First-principles data

## Li<sub>7</sub>Ba<sub>6</sub>Cu<sub>3</sub>MgGe<sub>4</sub>Si<sub>2</sub>S<sub>24</sub> (space group #3), P<sub>S</sub>
the study of a defect (r2SCAN, along one configuration coordinate) results
defect's Huang-Rhys factor: 10.0

## ordered Hg<sub>0.25</sub>Zn<sub>0.75</sub>S (space group #31), P<sub>S</sub>
the study of a defect (r2SCAN, along one configuration coordinate) results
defect's Huang-Rhys factor: 6.8
room-temperature width of the acceptor's emission band: 0.26 eV

## Mg<sub>4</sub>CrN<sub>4</sub>Se (space group #82), Li<sub>Mg</sub>
the study of a defect (r2SCAN+rVV10, along one configuration coordinate) results
defect's Huang-Rhys factor: 6.8

## KCuZnTiSe<sub>3</sub>S (space group #1), P<sub>S</sub>
the study of a defect (r2SCAN, along one configuration coordinate) results
defect's Huang-Rhys factor: 12.3
room-temperature width of the acceptor's emission band: 0.33 eV

## CoSbS (space group #198), Fe<sub>Co</sub>
the study of a defect (r2SCAN, along one configuration coordinate) results
defect's Huang-Rhys factor: 4.6
room-temperature width of the acceptor's emission band: 0.20 eV

## Ba<sub>3</sub>PtZrSe<sub>2</sub>S<sub>4</sub> (space group #14), K<sub>Ba</sub>
the study of a defect (r2SCAN, along one configuration coordinate) results
defect's Huang-Rhys factor: 23.0
room-temperature width of the acceptor's emission band: 0.39 eV

## HgZn2Be2S5 (space group Cmc21), P on S's site
the study of a defect (r2SCAN+rVV10, along one configuration coordinate) results
defect's Huang-Rhys factor: 7.5
room-temperature width of the acceptor's emission band: 0.34 eV

## CdBeTe<sub>2</sub> (space group #92), Sb<sub>Te</sub>
the study of a defect (r2SCAN+rVV10, along one configuration coordinate) results
defect's Huang-Rhys factor: 12.5
room-temperature width of the acceptor's emission band: 0.31 eV

## ordered BeSe<sub>0.75</sub>S<sub>0.25</sub> (space group #31), As<sub>Se</sub>
the study of a defect (r2SCAN, along one configuration coordinate) results
defect's Huang-Rhys factor: 7.4
room-temperature width of the acceptor's emission band: 0.42 eV

## Pb2Ti4O9F2 (space group C2/m), Al on Ti's site
the study of a defect (r2SCAN, along one configuration coordinate) results
defect's Huang-Rhys factor: 21.0

## ZnBeS<sub>2</sub> (space group #29), P<sub>S</sub>
the study of a defect (r2SCAN, along one configuration coordinate) results
defect's Huang-Rhys factor: 9.2
room-temperature width of the acceptor's emission band: 0.38 eV

## Ti<sub>3</sub>O<sub>3</sub>N<sub>2</sub> (space group #63), Al<sub>Ti</sub>
the study of a defect (r2SCAN, along one configuration coordinate) results
defect's Huang-Rhys factor: 10.8
room-temperature width of the acceptor's emission band: 0.57 eV

## ordered Hf<sub>0.5</sub>Zr<sub>0.5</sub>O<sub>2</sub> (space group #4), N<sub>O</sub>
the study of a defect (r2SCAN, along one configuration coordinate) results
defect's Huang-Rhys factor: 19.6
room-temperature width of the acceptor's emission band: 0.64 eV

## AgInGeS₄ (space group Pna2₁), Ga at the Ge position
the study of a defect (r2SCAN, along one configuration coordinate) results
defect's Huang-Rhys factor: 8.2
room-temperature width of the acceptor's emission band: 0.28 eV

## K<sub>2</sub>PdSi<sub>5</sub>S<sub>12</sub> (space group #125), P<sub>S</sub>
the study of a defect (r2SCAN, along one configuration coordinate) results
defect's Huang-Rhys factor: 6.1

## LiPb3SiSe4Cl3 (space group P63), As on Se's site
the study of a defect (r2SCAN, along one configuration coordinate) results
defect's Huang-Rhys factor: 20.8